- Si: silicon with 1 Li and 1 H added, and 1 Si removed, in charge state −2, structure ff7afb: PBEsol E_rel (start = 0) -0.60 eV